First-principles data

crystal	case	theory	remark	centre-of-mass height above the mid-plane of the sheet [angstrom]	centre-of-mass distance from the centre of the defect measured parallel to the sheet [angstrom]	angle between the line from the molecule's N to its O and the normal that points away from the sheet [degrees]	sum of the net atomic Bader charges in the molecule [e]	smallest separation between nitrogen in the molecule and carbon in the sheet [angstrom]	smallest separation between nitrogen in the molecule and hydrogen in the sheet [angstrom]
one NO molecule on free-standing nanoporous graphene (one C6 ring removed, 6 edge atoms each passivated by one H)	chemisorbed	r²SCAN+rVV10	bonds of the sheet break open; the molecule pulls one of the sheet's atoms from its place; one such state, which may not be the lowest	0.51	1.49	78	-1.32	1.42	1.03